Simulation summary

Formula & Space group & Functional & Result \\
\hline
Zr$_{2}$TiNb$_{3}$N$_{6}$ & P3m1 & HSE & density of states within about 0.4 eV of the Fermi level 0.272 states/eV per atom \\
Sn3Ge2Si7 & Cm & r²SCAN & lattice constant a 13.42 Å; lattice constant b 4.051 Å; lattice constant c 11.56 Å; β of the conventional cell 115.0 ° \\